DFT results

* Cr2KO8RbSr (#160), +4.5% biaxial strain parallel to (0001), zero out-of-plane strain: DD-PBE0 calculated band gap 6.31 eV
* Mg5Se4Te2Zn (#156): LC-ωPBE calculated band gap 6.48 eV
* N4UW (#123), (001) biaxial strain, ε = +1%: DFT (PBEsol) density of states within about 0.2 eV of the Fermi energy 0.428 states/eV per atom, energy relative to the unstrained structure 4.397 meV per atom, mean biaxial stress (tension positive) 6.306 GPa
* SeTeW (#156), in the PtSeTe lattice: HSE06 hybrid DFT (remark: doubtful: the k-mesh, or the interpolation on it, may be too coarse) density of states within about 0.2 eV of the Fermi energy 0.317 states/eV per atom